Simulation summary

Task: estimate the LAK ΔSCF on r²SCAN geometries result for an added Si atom (bonded to 4 O at 1.61 to 1.69 Å; 3.6 Å into the monoclinic HfO2(010) from the electrode's outer plane) at Si on Hf's site (3.6 Å into the monoclinic HfO2(010) from the electrode's outer plane) in a stack of monoclinic HfO2(010) between TiN(001) electrodes with 3.7 more O per nm² (remark: atoms' shifts narrowly missed their lab check; one small model of the interface; includes a wider rearrangement of the stack; the oxide's binding energies are probably too high).
Answer: Si 2p XPS peak position in binding energy (E_F = 0, calibrated to one measured peak) 103.19 eV